First-principles data

HfTaNb2Ni4Si8 in I4mm by MACE-MPA-0 (machine-learned potential) -> transverse elastic wave velocity in the polycrystal 3.641 km s⁻¹, θ_D^el 497.3 K
BaAsP2 in P-1 by PET-OMat-S (machine-learned potential) -> transverse elastic wave velocity in the polycrystal 2.211 km s⁻¹, θ_D^el 245.6 K